Computed values

Compound  Space group  Functional  Remark  Result
HfSeS  P21/m  r2SCAN+rVV10  -  bulk elastic modulus 36 GPa
U$_{2}$SbO$_{2}$  I4/mmm  r2SCAN  -  plasma frequency ω$_{p}$ 1.38 eV; RMS Fermi velocity 1.44 ×10⁵ m/s; electrical resistivity times electron MFP 40.2 ×10⁻¹⁶ Ω m²; ω$_{p}$,min 0.54 eV; highest plasma frequency ω$_{p}$ in any direction 1.65 eV; resistivity–mean free path product along the best axis 28.8 ×10⁻¹⁶ Ω m²
Y$_{3}$Ag$_{4}$Si$_{4}$  Immm  r2SCAN  metallic, and in good metals electrons carry most of the heat  B/G 1.61; v$_{l}$ 5.41 km s⁻¹; speed of sound (transverse waves) 3.16 km s⁻¹; v$_{m}$ 3.50 km s⁻¹; Θ$_{D}$ 389 K; amorphous limit of the lattice thermal conductivity 0.91 W/(m K)
Y$_{3}$RhIr$_{2}$Zn$_{2}$In  Amm2  r2SCAN  -  bare intraband plasma frequency ħω_p 3.47 eV; smallest eigenvalue of the unscreened plasma frequency tensor 3.17 eV; first (lowest) plasmon energy 13.68 eV; plasmonic figure of merit −ε′/ε″ at 633 nm 0.17; solar absorptance at zero transmittance 39 %; luminous transmittance of a 10 nm thick film 23 %
LaRh2P  Cmmm  r2SCAN  -  stiffness coefficient c$_{11}$ 231 GPa; stiffness coefficient c$_{12}$ 120 GPa; stiffness coefficient c$_{13}$ 103 GPa; stiffness coefficient c$_{22}$ 253 GPa; stiffness coefficient c$_{23}$ 98.1 GPa; stiffness coefficient c$_{33}$ 210 GPa
Cs$_{2}$ThCl$_{8}$  C2/m  r2SCAN+rVV10  -  DOS effective mass m$_{d}$* of the conduction band 20 m_0; conduction band effective density of states N$_{c}$ at 300 K 2.2e+21 cm⁻³; spacing of the two lowest CBs 1.58 eV; hole effective mass 4.9 m_0; m*$_{DOS}$,h 4.0 m_0; effective DOS N$_{v}$ (T = 300 K) 2e+20 cm⁻³
BaCu$_{2}$  P6/mmm  r2SCAN  -  g(E$_{F}$) 0.44 per eV per atom
C19H17ClO  P21  r2SCAN+rVV10  -  theoretical minimum vertical gap between the valence and conduction bands 3.36 eV